Compound  Space group  System  Functional  Remark  Result
Hf3C2N  P-3m1  -  DFT (r2SCAN)  -  atomic volume 12.2 Å³/atom
LaLuTe3  Fddd  -  r2SCAN+rVV10  -  atomic volume 36.0 Å³/atom
Ta3N2  P-31m  -  DFT (r2SCAN)  -  calculated density 15.46 g/cc; formation energy ΔEcp relative to the most competing phases 50 meV/atom; cohesive energy Ec 7.80 eV/atom; Fermi-level density of states 0.26 per eV per atom
FePd2Cd  P4/mmm  -  DFT (r2SCAN)  -  formation energy per atom -0.18 eV/atom
Bi2B6O9(20-3)  C2  -  r2SCAN+rVV10  perhaps lowered by a distortion  surface energy per unit area 1.19 J/m2
Ti3MoN5  P-6m2  -  DFT (r2SCAN)  -  formation energy per atom -1.20 eV/atom
BaB2C2  I4/mcm  (103) surface  DFT (r2SCAN)  -  surface energy per unit area 1.09 J/m2
FeRu(310)  Pm-3m  -  DFT (r2SCAN)  -  surface energy per unit area 2.80 J/m2
TiMo2Fe2Ru4Zn2Sb  I4/mmm  u: 7.6, double counting: fixed, bands: pbesol, kelvin: 600  PBEsol+DMFT at 600 K with U = 7.6 eV and a fixed double counting  -  magnetic-ion contribution to the states at the poorer edge of the DMFT gap (0 if there is no gap or a wide band sets it) 0.00 %
Ag2ScSbO5  P2_1/c  -  r2SCAN+rVV10  -  formation energy per atom -1.74 eV/atom
Mn2CoGe  I-4m2  double counting: fixed, kelvin: 600  r2SCAN+DMFT at 600 K with a fixed double counting  -  magnetic-ion contribution to the states at the poorer edge of the DMFT gap (0 if there is no gap or a wide band sets it) 0.00 %
Be2Ni5Mn4Al2Ge5O24  P1  -  DFT (r2SCAN)  -  bulk elastic modulus 163 GPa